| Formula | Symmetry | Method | ΔHf [eV atom⁻¹] |
|---|---|---|---|
| CaZnO2 | R-3m | HSEsol | -2.14 |
| KSnSiP2 | C2/m | r2SCAN+rVV10 | -0.37 |
| Mg4Pd5Sb4 | P-4m2 | r2SCAN+rVV10 | -0.63 |
| BaFeSi3O9 | Cc | r2SCAN+U | -2.78 |